Calculated properties

Crystal; Space group; Functional; Shear modulus [GPa]; Young modulus [GPa]
Dy2InTe; R-3m; r2SCAN+rVV10; 30; 77
NaLaP₂S₆; #163; r2SCAN; 8; 20
TiNb₆Mo₃; #11; r2SCAN; 55; 152
Co₇Pt₃; #12; r2SCAN; 95; 247
DyIr₃B₂; #191; r2SCAN; 135; 347
Sr₅Ta₄O₁₅; #164; r2SCAN+rVV10; 68; 177
HfPtGa; #190; r2SCAN; 88; 226
LiNb₅Ru₆; #71; r2SCAN; 83; 222